First-principles data

Br2 Co1 Cr1 S2, free-standing 2D crystal, uniaxial Δa/a_0 = +2% at fixed transverse dimensions, with a the shortest lattice vector by hybrid DFT (HSE06) => net moment 0.50 μB per atom
MnI2 in C2/m by DFT (LDA) => net moment 0.00 μB per atom
MgMnSi in P4/nmm, +2.4% uniaxial strain along [001] by DFT (PBEsol) => net moment 0.58 μB per atom
tetragonal Co1 Ga2 Mg1 Rh4 in P4/mmm, shear strain of +3.6% between the [001] and [110] directions by hybrid DFT (HSE06) => net moment 0.40 μB per atom
tetragonal manganese mononitride in I4/mmm, (001) biaxial strain, ε = +2% by PBEsol+SOC => net moment 0.00 μB per atom
trigonal Cr1 Ga1 Ru1 in P3m1 by r2SCAN+SOC => net moment 0.96 μB per atom
tetragonal C1 Cu1 Mn1 Sc2 in P4/mmm by hybrid DFT (HSE06) (remark: not the ground state) => net moment 0.59 μB per atom
tetragonal Co1 Pt2 in I4/mmm, (001) biaxial strain, ε = +2% by DFT (PBEsol) => net moment 0.88 μB per atom
CrGaBr2F in P4/mmm, spins ferromagnetic by WC => net moment 0.80 μB per atom
orthorhombic Nb3 O8 V1 in Pmmm by DFT (PBEsol) => net moment 0.19 μB per atom
orthorhombic Al1 Co1 Pt1 Rh1 in Pmmm, up-up-down spin configuration by vdW-DF2 (remark: doubtful: it relaxed to a cell whose proportions differ from the given one's by over 8%) => net moment 0.20 μB per atom
tetragonal Mg1 Ni12 Si3 in P4/mmm by hybrid DFT (HSE06) => net moment 0.39 μB per atom
rhombohedral Cl6 Mn1 Ti1 in R-3, shear strain of +3.38% between the [11-20] and [0001] directions by DD-RSH-CAM => net moment 0.62 μB per atom
tetragonal Mg1 Mn2 Ti1 in P4/mmm by PBEsol+SOC (remark: doubtful) => net moment 0.92 μB per atom
BaCaMnO4 in I4mm, on the lattice of BaSrMnO4 by vdW-DF => net moment 0.00 μB per atom
trigonal Mn2 Rh3 Sb1 in P-3m1, +3% biaxial strain in (0001), no Poisson relaxation by mBEEF => net moment 1.67 μB per atom
tetragonal Fe2 Pt5 Zn1 in I4/mmm, AFM stacking of FM (110) layers by hybrid DFT (HSE06) => net moment 0.00 μB per atom
rhombohedral Ba1 F6 Mo1 in R-3, shear strain of +1.12% between the [11-20] and [0001] directions by DFT (r2SCAN) => net moment 0.25 μB per atom
tetragonal Cr1 Pd6 Rh1 in P4/mmm by PBEsol+SOC (remark: doubtful) => net moment 0.00 μB per atom
monoclinic Cr1 I6 Mn2 in C2/m by HSE03 => net moment 1.56 μB per atom
tetragonal Ga3 Mn2 Ru1 in P4/mmm by DFT (LDA) => net moment 0.00 μB per atom
monoclinic Co2 Fe2 Pt3 in C2/m by DFT (PBEsol) => net moment 1.45 μB per atom
tetragonal Fe1 Mn4 Ni4 Pt1 in P4mm, (001) biaxial strain, ε = -0.8% by optB88-vdW => net moment 1.97 μB per atom
monoclinic H1 O2 Sm1 in P2_1/m by TASK => net moment 1.25 μB per atom
CsDyO2 in R-3m, on the lattice of RbDyO2 by OFR2 => net moment 1.25 μB per atom
orthorhombic Fe2 O2 Sc1 Y5 in Amm2, keeping the Y5ScGa2O2 lattice by DFT (PBEsol) (remark: doubtful) => net moment 0.04 μB per atom
tetragonal Ni3 Os1 Pt4 in I4/mmm by DFT (r2SCAN) => net moment 0.51 μB per atom
tetragonal Co1 Hf5 Mn4 in P4/mmm, keeping the Hf5Ru4Co lattice by BLYP => net moment 0.17 μB per atom
Fe8GaC4 in I4/m by hybrid DFT (HSE06) => net moment 1.21 μB per atom
monoclinic Cr2 Nb1 S1 Se5 in Cm, uniaxially strained by +1% along [010], zero transverse strain by r2SCAN+rVV10 => net moment 0.58 μB per atom
rhombohedral Ca3 Mn1 Ni1 O6 in R-3c by TASK (remark: not the ground state) => net moment 0.45 μB per atom
MnN2Se2 in C2/m, spins up-up-down by hybrid DFT (HSE06) => net moment 0.22 μB per atom